- Al solute at the Σ3 (111)[1-10] STGB in fcc Ir, one segregated atom for every 0.77 nm² of boundary: r²SCAN (remark: not checked against measurements) energy change on moving the solute from a substitutional site in bulk Ir to the free-surface site where cleavage leaves it -0.33 eV